With r2SCAN, we obtain for cadmium replacing indium in ordered In0.25Ga0.75Sb (space group P-43m) (substituted fraction x = 1/4) a lattice constant a of 6.235 Å, a mean distance from the doped site to its 4 nearest neighbours of 2.754 Å and a change in volume per atom of -0.383 %.

Calculations on Cd3S2Se2Zn (space group P3m1) with GLLB-SC yield a theoretical widest gap near the Fermi level of 1.607 eV and a theoretical gap between filled and empty levels of 1.607 eV.